Calculated properties

* Ba3LaCu4 [P4/mmm], lattice parameters set to Ba3LaAu4 values: r²SCAN density of states within about 0.2 eV of the Fermi energy 0.934 states/eV per atom